Calculated properties

Calculations on MgPb3S3Se (R3m) with HSE06 yield an onset of the high-absorption region (α ≥ 10/μm) of 2.459 eV, a power reflection coefficient at 589 nm of 37.16 %, a n(589 nm) of 4.111, an extinction coefficient k at 589 nm of 0.210, a n(193 nm) of 1.149 and an extinction coefficient k at 193 nm of 1.682.